Simulation summary

According to GAM, In₄Mn₄Nb₃Ta₅ in I4mm, No. 107 (remark: doubtful: it includes the strain energy of another functional's geometry) has a ΔEf of 0.21 eV per atom.

According to PBEsol, AlAg₂Ba in R3̄m, No. 166 has a ΔEf of -0.25 eV per atom.

According to r²SCAN+SOC, CuYSTe in P2₁/c, No. 14 has a ΔEf of -1.36 eV per atom.

At the r2SCAN level, CdAg₂SiSe₂Te₂ in C2, No. 5 shows a ΔEf of -0.32 eV per atom.

At the r2SCAN level, Ga₃Pd₂Y₃Ge in P6̄2m, No. 189 shows a ΔEf of -0.83 eV per atom.

According to r2SCAN, BaAlInPo4 in I222 has a ΔEf of -0.79 eV per atom.

At the GAM level, Zn₂La₄O in I4/mmm, No. 139 (remark: doubtful: it includes the strain energy of another functional's geometry) shows a ΔEf of -0.63 eV per atom.

At the r²SCAN+D3(BJ) level, Al3PAsSb in C2221 (remark: doubtful: it includes the strain energy of another functional's geometry) shows a ΔEf of -0.48 eV per atom.

At the LDA level, a sheet of Hf2VS3Se3 in Cm (1 layer) (remark: doubtful: it includes the strain energy of another functional's geometry) shows a ΔEf of -1.20 eV per atom.

At the MS0 level, In₂ScYN₄ in P4mm, No. 99 (remark: doubtful: it includes the strain energy of another functional's geometry) shows a ΔEf of -0.82 eV per atom.

According to r²SCAN+SOC, Hf₃Y₃La in Amm2, No. 38 (remark: doubtful: it includes the strain energy of another functional's geometry) has a ΔEf of 0.16 eV per atom.

According to PBEsol, Cu₂Ni₅Ti in I4/mmm, No. 139 has a ΔEf of -0.23 eV per atom.